Simulation summary

compound; system; theory; ⁷³Ge NQCC (eQV_zz/h) [MHz]; atomic spin population (Voronoi partitioning) [electrons]
rutile GeO₂; Ga dopant on a Ge site, charge 0, spin 1/2, about Cs symmetry, nucleus: Ge with 6 O at 1.83 to 1.97 Å, 1.97 Å from the atom with the most spin; PBEsol on HSE06 geometries; 17.1; -0.005